compound & symmetry & theory & result \\
\hline
Zr2Pd9Sb & P4/mmm & r2SCAN meta-GGA & Zr 4d electron count per atom (filled states) 2.8; occupied Zr 4d band center relative to the Fermi level -3.50 eV; Pd 4d electron count per atom (filled states) 9.3; occupied Pd 4d band center relative to the Fermi level -3.41 eV; Sb 5s electron count per atom (filled states) 1.6; occupied Sb 5s band center relative to the Fermi level -10.03 eV \\
IrSb3S6 & P2_1/m & r2SCAN+rVV10 & Ir 5d electron count per atom (filled states) 7.6; occupied Ir 5d band center relative to the valence band maximum -2.96 eV; Sb 5s electron count per atom (filled states) 1.9; occupied Sb 5s band center relative to the valence band maximum -8.82 eV; Sb 5p electron count per atom (filled states) 2.4; S 3p electron count per atom (filled states) 4.5 \\
Pd14CuBi intermetallic & Amm2 & r2SCAN meta-GGA & Pd 4d electron count per atom (filled states) 9.3; occupied Pd 4d band center relative to the Fermi level -2.47 eV; Cu 3d electron count per atom (filled states) 9.8; occupied Cu 3d band center relative to the Fermi level -2.23 eV; Bi 6s electron count per atom (filled states) 1.7; occupied Bi 6s band center relative to the Fermi level -11.65 eV \\
VCrGaC (vanadium chromium gallium carbide) & P-3m1 & r2SCAN meta-GGA & Ga 4p electron count per atom (filled states) 2.3; occupied Ga 4p band center relative to the Fermi level -3.60 eV; C 2p electron count per atom (filled states) 3.3; occupied C 2p band center relative to the Fermi level -4.62 eV \\
Cs3K2AuSb2 (cesium potassium gold antimonide) & R-3m & r2SCAN+rVV10 & Cs 5p electron count per atom (filled states) 6.0; occupied Cs 5p band center relative to the valence band maximum -9.91 eV; K 3p electron count per atom (filled states) 6.0; occupied K 3p band center relative to the valence band maximum -14.94 eV; Au 5d electron count per atom (filled states) 9.8; occupied Au 5d band center relative to the valence band maximum -3.72 eV \\
RaCl2 (radium chloride) & Fm-3m & r2SCAN+rVV10 & Cl 3p electron count per atom (filled states) 5.8; occupied Cl 3p band center relative to the valence band maximum -0.72 eV \\
YAgAu & I4mm & r2SCAN meta-GGA & Y 4d electron count per atom (filled states) 2.3; occupied Y 4d band center relative to the Fermi level -2.64 eV; Ag 4d electron count per atom (filled states) 9.8; occupied Ag 4d band center relative to the Fermi level -5.22 eV; Au 5d electron count per atom (filled states) 9.6; occupied Au 5d band center relative to the Fermi level -4.88 eV \\
Li3Sr2C6O6N6F & P6_3/m & r2SCAN meta-GGA & C 2p electron count per atom (filled states) 1.7; occupied C 2p band center relative to the valence band maximum -6.13 eV; O 2p electron count per atom (filled states) 4.8; occupied O 2p band center relative to the valence band maximum -2.84 eV; N 2p electron count per atom (filled states) 3.9; occupied N 2p band center relative to the valence band maximum -3.23 eV \\
HfZrAuN (hafnium zirconium gold nitride) & Cmcm & r2SCAN meta-GGA & N 2p electron count per atom (filled states) 4.1; occupied N 2p band center relative to the Fermi level -5.30 eV \\
Ta4ZnAlC2 (tantalum zinc aluminum carbide) & P-6m2 & r2SCAN meta-GGA & C 2p electron count per atom (filled states) 3.3; occupied C 2p band center relative to the Fermi level -5.33 eV \\
C12H9CdN3O4 & P-1 & r2SCAN+rVV10 & Cd 4d electron count per atom (filled states) 10; occupied Cd 4d band center relative to the valence band maximum -6.07 eV; C 2p electron count per atom (filled states) 2.6; occupied C 2p band center relative to the valence band maximum -4.96 eV; O 2p electron count per atom (filled states) 4.8; occupied O 2p band center relative to the valence band maximum -2.77 eV \\
Zr3Pt3In2Al intermetallic & Amm2 & r2SCAN meta-GGA & In 5p electron count per atom (filled states) 2.4; occupied In 5p band center relative to the Fermi level -3.18 eV; Al 3p electron count per atom (filled states) 2.3; occupied Al 3p band center relative to the Fermi level -3.57 eV \\